- FrPtH2 in Cmcm, orthorhombic: PBEsol ΔH_f -0.30 eV/atom
- InAl3P2Bi2 in Amm2: r2SCAN ΔH_f -0.22 eV/atom
- BaMgAsF in P4/nmm, tetragonal: r2SCAN+SOC ΔH_f -2.33 eV/atom
- NiAu2Zn in Fm-3m, cubic: r2SCAN ΔH_f -0.09 eV/atom
- AuAs3O8 in C2/m, monoclinic: HSE06 ΔH_f -0.93 eV/atom
- Pt4SSe7 in P3m1, trigonal: HSE06+D3(BJ) (remark: doubtful: it includes the strain energy of another functional's geometry) ΔH_f -0.45 eV/atom
- V5Al in P4/mmm, tetragonal: r2SCAN ΔH_f -0.12 eV/atom
- BaNi2SbAs in I4mm, tetragonal: HSE06 ΔH_f -0.65 eV/atom